When F₄Ni₃O₂ (Pmn2₁) is calculated with RPBE (remark: not the ground state), the density of states within about 0.4 eV of the Fermi level is 0.515 states/eV per atom, the spin polarisation near the Fermi level is -6.65 % and the largest spin moment on one atom is 1.281 μB.

We ran BLYP on NbReS4 (P-3m1) and found that its density of states within about 0.4 eV of the Fermi level is 0.700 states/eV per atom.

When BFeMo (Fmmm) ((001) in-plane biaxial strain of +3%) is calculated with DFT-PBE, the density of states within about 0.4 eV of the Fermi level is 0.677 states/eV per atom, the largest spin moment on one atom is 2.149 μB, the energy relative to the unstrained cell is 23.21 meV/atom and the mean in-plane stress, positive in tension is 10.87 GPa.

When IrMoO₉W (P4mm) (pressure: 3 GPa) is calculated with DFT (LDA) (remark: doubtful: the average over energy may be far from the value at the Fermi level itself, and can even change the other way), the density of states within about 0.4 eV of the Fermi level is 0.295 states/eV per atom.

When N₃Nb₂Ta (Amm2) is calculated with LAK, the density of states within about 0.4 eV of the Fermi level is 0.160 states/eV per atom.

When W5Ge3Si7 (Fmm2) (+2.25% biaxial strain in the (001) plane, other dimensions held) is calculated with DFT-PBE, the density of states within about 0.4 eV of the Fermi level is 0.183 states/eV per atom, the energy relative to the unstrained cell is 20.80 meV/atom and the mean in-plane stress, positive in tension is 10.03 GPa.

When Cd₂O₄V (I4/mmm) is calculated with DFT-PBE (remark: doubtful), the density of states within about 0.4 eV of the Fermi level is 0.400 states/eV per atom.

When B₁₂LaPb (P4/mmm) is calculated with DFT-PBEsol, the density of states within about 0.4 eV of the Fermi level is 0.094 states/eV per atom.